| compound | space group | case | theory | result |
|---|---|---|---|---|
| C22H24N4O4Zn | P-1, triclinic | - | r2SCAN+rVV10 | formation energy per atom -0.2 eV per atom |
| Ti5Nb5Ge6 | Amm2 | - | r²SCAN | product of resistivity and electron mean free path along the least favourable axis 40.8 ×10⁻¹⁶ Ω m² |
| NbRh6Pt2 | C2/m, monoclinic | - | r²SCAN | bulk modulus K 273 GPa |
| NbFeIrPt | I-4m2 | - | r²SCAN | plasma frequency 5.36 eV; rms Fermi velocity ⟨v_F²⟩^(1/2) 5.57 ×10⁵ m/s; λ × ρ0 10.5 ×10⁻¹⁶ Ω m²; lowest plasma frequency ωp 5.31 eV; Drude plasma energy (maximum over directions) 5.46 eV; resistivity–mean free path product along the best axis 10.5 ×10⁻¹⁶ Ω m² |
| BaRhGa | P213, cubic | - | r²SCAN | atomic volume 26 Å3/atom |
| La6GaAl | I4/mmm | - | r²SCAN | density of states at the Fermi energy 0.94 per eV per atom |
| KFe2Al3Si2O10(OH)2 | P1, triclinic | - | r2SCAN+U | AFM ordering temperature (TN) 15 K; mean-field ordering temperature 37 K; Curie–Weiss θ 12 K; magnon bandwidth W 7.7 meV; highest magnon speed 1.4 km s⁻¹ |
| Sr2Ag2BiSb | P-6m2, hexagonal | 121Sb Mössbauer effect | r2SCAN+rVV10 | Sb isomer shift δ (vs. InSb) 1.58 mm/s; nuclear quadrupole coupling constant of antimony 6.47 mm/s; principal component of the electric field gradient at the antimony site -14.8 ×10²¹ V/m²; EFG asymmetry parameter η at the Sb site 0.00 |
| CaIrGa4 | Cmcm | 193Ir Mössbauer spectrum | r²SCAN | iridium isomer shift referenced to metallic iridium 0.61 mm/s |
| MgCoCr4O8 | F-43m, cubic | - | r2SCAN+U | B/G 2.52; longitudinal wave velocity 7.84 km s⁻¹; S-wave velocity VS 4.00 km s⁻¹; average sound speed v_avg 4.48 km s⁻¹; Debye temperature 611 K; minimum lattice thermal conductivity 1.9 W/mK |
| Ba2SrIr | Cmcm, orthorhombic | - | r2SCAN+rVV10 | formation energy per atom -0.1 eV per atom |
| Mg6In5Al | Immm | - | r²SCAN | density of states at the Fermi energy 0.35 per eV per atom |